[DD-r2SCAN] w-AlN, substitutional magnesium on the aluminum site, minimum-energy configuration at every charge state (remark: not checked against measurements): lowest eigenvalue of the elastic dipole tensor in charge state -1, with the Fermi level at the VBM (positive for lattice expansion) = -0.3 eV, intermediate principal double-force moment of the defect (elastic dipole, positive = expansive), charge -1, Fermi level at the top of the valence band = 11.2 eV, largest principal value of the elastic dipole tensor in charge state -1 with the Fermi level at the VBM (positive for lattice expansion) = 11.2 eV
[DD-r2SCAN] B4 ZnO, substitutional nickel on the zinc site, minimum-energy configuration at every charge state (remark: not checked against measurements): lowest principal elastic dipole moment at charge 0 (positive sign: defect expands the lattice) = -0.9 eV, P_2 (q = 0), elastic dipole tensor eigenvalue with P_1 ≤ P_2 ≤ P_3 (positive for expansion) = -0.3 eV, largest eigenvalue of the defect force-dipole tensor at charge 0 (positive when the defect expands the lattice) = 1.3 eV
[DD-r2SCAN] β-Si3N4 (space group P63/m), C on N's site next to O on N's site, in its lowest form at each charge (remark: the pair may not be bound; the supercell may bias an open shell's anisotropy; not checked against measurements): lowest eigenvalue of the elastic dipole tensor in charge state +1, with the Fermi level at the VBM (positive for lattice expansion) = 2.1 eV, intermediate principal double-force moment of the defect (elastic dipole, positive = expansive), charge +1, Fermi level at the top of the valence band = 5.3 eV, largest principal value of the elastic dipole tensor in charge state +1 with the Fermi level at the VBM (positive for lattice expansion) = 5.7 eV
[HSE06] monoclinic HfO2 (space group No. 14), substitutional tungsten on the hafnium site adjacent to a hafnium vacancy, minimum-energy configuration at every charge state (remark: the supercell may bias an open shell's anisotropy; not checked against measurements): lowest eigenvalue of the elastic dipole tensor in charge state -3, with the Fermi level at the VBM (positive for lattice expansion) = -5.3 eV, intermediate principal double-force moment of the defect (elastic dipole, positive = expansive), charge -3, Fermi level at the top of the valence band = -0.7 eV, largest principal value of the elastic dipole tensor in charge state -3 with the Fermi level at the VBM (positive for lattice expansion) = 12.0 eV